{"compound": "ZnSnAsSb", "space_group": "Cc", "method": "PET-OMAD-S (machine-learned potential)", "shear modulus (Hill average) [GPa]": 23.91, "Young's modulus (Hill average) [GPa]": 61.93, "Poisson's ratio (Hill average)": 0.295, "longitudinal speed of sound in a polycrystal [km/s]": 3.805, "transverse speed of sound in a polycrystal [km/s]": 2.052, "elastic Debye temperature [K]": 225.0}
{"compound": "Y2PTe", "space_group": "P63/mmc", "system": "(11-20) slab, 10.1 Å thick film", "method": "MS-B86bl", "work function [eV]": 3.05}
{"compound": "Ba2CuTeO6", "space_group": "I4/mmm", "system": "Nb substituting for Te (Nb_Te), 1 of 4 replaced", "method": "TM", "net spin moment of the cell [μB]": 5, "largest spin moment on one atom [μB]": 0.747}
{"compound": "La2Ru5Si4", "space_group": "Fmmm", "system": "neutral H interstitial defect (H_i), 33-atom supercell, referenced to the pure elements", "method": "PET-OMat-S (machine-learned potential)", "formation energy [eV]": -0.42}
{"compound": "Li2CdSiTe4", "space_group": "I-42m", "method": "DFT (r2SCAN)", "remark": "doubtful", "hole mass (harmonic mean over directions) [m_e]": 0.985}
{"compound": "Y4Ag4SeS3Te4", "space_group": "Cm", "method": "DFT-PBEsol", "volume [Å³ per atom]": 25.0}
{"compound": "TaNbN2", "space_group": "P321", "system": "As substituting for N (next to 2 Nb and 3 Ta), 1 in 18", "method": "DFT-PBEsol", "density of states within about 0.4 eV of the Fermi level [states/eV per atom]": 0.163}
{"compound": "Y2RhGa6", "space_group": "P-3", "system": "neutral Y vacancy, 27-atom cell", "method": "DFT (r2SCAN)", "density of states within about 0.4 eV of the Fermi level [states/eV per atom]": 0.468}
{"compound": "Ti2Pd9Ge", "space_group": "P4/mmm", "system": "neutral antisite Ge on the Ti sublattice (Ge_Ti), calculated in a cell of 48 atoms", "method": "DFT-PBEsol", "density of states within about 0.4 eV of the Fermi level [states/eV per atom]": 0.342}
{"compound": "Y2Cu8Al3Ga", "space_group": "P-4m2", "method": "DFT (r2SCAN)", "reflectance at 589 nm [%]": 52.05, "refractive index at 589 nm": 2.958, "refractive index at 193 nm": 1.106, "extinction coefficient at 193 nm": 1.982}
{"compound": "LaYS2", "space_group": "R-3m", "system": "(11-20) slab, 5.9 Å thick film", "method": "MS-PBEl", "calculated band gap [eV]": 0.00}
{"compound": "Mg2AuGaSe4", "space_group": "I-42m", "method": "SG4", "remark": "doubtful", "hole mass (harmonic mean over directions) [m_e]": 0.404}
{"compound": "HfTaNb", "space_group": "I4mm", "system": "(100) slab, 5.0 Å thick film", "method": "DFT (r2SCAN)", "work function [eV]": 3.53}
{"compound": "SrLaPt2As2", "space_group": "P-3m1", "method": "DFT-PBEsol", "bulk modulus [GPa]": 93}
{"compound": "GaB5N6", "space_group": "P-62m", "method": "rev-vdW-DF2", "remark": "doubtful", "hole mass (harmonic mean over directions) [m_e]": 0.952}
{"compound": "Sr3PtGa3Ge2", "space_group": "P-62m", "method": "DFT-PBEsol", "shear modulus (Hill average) [GPa]": 33.68, "Young's modulus (Hill average) [GPa]": 84.86, "elastic constant C11 [GPa]": 82.86, "elastic constant C12 [GPa]": 40.49, "elastic constant C13 [GPa]": 41.74, "elastic constant C33 [GPa]": 125.2}